formula; symmetry; functional; result
iron monoxide; C2/m, monoclinic; r2SCAN+U; "hole mass (along b) 2.9 m_e; hole mass (at 14° from the normal to the ab plane) 17 m_e"
SrTiV2O8; C2/m; DFT-r2SCAN; "hole mass (along b) 1.3 m_e; hole mass (at 14° from [10−1]) 2.7 m_e; hole mass (at 4° from [101]) 9.3 m_e"
Mg1 O10 P2 V2; P2₁/c, monoclinic; r2SCAN+U; hole mass (along a) 16 m_e
C₁₂H₆N₄; P2₁/c, monoclinic; r2SCAN+rVV10; hole mass (at 3° from a) 4.0 m_e
sodium iron arsenide; P4/nmm, tetragonal; DFT-r2SCAN; "hole mass (in the ab plane) 0.62 m_e; hole mass (along c) 13 m_e"
C₁₁H₁₀ClNO₃; P2₁, monoclinic; r2SCAN+rVV10; "hole mass (at 2° from the normal to the ab plane) 30 m_e; hole mass (along b) 35 m_e"
Cl4 Cu1 Li1 Mn1; Imma, orthorhombic; r2SCAN+U; "hole mass (along c) 7.1 m_e; hole mass (along b) 7.2 m_e; hole mass (along a) 8.8 m_e"
K2AlCl4F; P4/mmm; r2SCAN+rVV10; "hole mass (in the ab plane) 1.2 m_e; hole mass (along c) 6.6 m_e"
copper metagermanate; P2₁/c, monoclinic; DFT-r2SCAN; "hole mass (along b) 4.6 m_e; hole mass (normal to the ab plane) 5.1 m_e; hole mass (along a) 26 m_e"
RbMnBr2F; P4/mmm; r2SCAN+U+rVV10; "hole mass (in the ab plane) 7.0 m_e; hole mass (along c) 3.0 m_e"
BaPrNpO6; P-31c; DFT-r2SCAN; "hole mass (in the ab plane) 7.8 m_e; hole mass (along c) 2.2 m_e"
Li3LaI6; C2; r2SCAN+rVV10; "hole mass (at 19° from the normal to the ab plane) 0.96 m_e; hole mass (at 19° from a) 2.0 m_e; hole mass (along b) 4.1 m_e"
Ba2 Cr1 S6 Ta1; R-3m, rhombohedral; DFT-r2SCAN; "hole mass (in the ab plane) 0.59 m_e; hole mass (along c) 1.2 m_e"
LiAl2(OH)6Cl; P63/mcm; r2SCAN+rVV10; "hole mass (in the ab plane) 16 m_e; hole mass (along c) 2.6 m_e"
Fe1 O6 Si2; C2/c, monoclinic; r2SCAN+U+rVV10; "hole mass (along a) 3.7 m_e; hole mass (along b) 7.6 m_e"
C₁₉H₁₂BrN₃O₂; P-1, triclinic; r2SCAN+rVV10; hole mass (along a) 1.5 m_e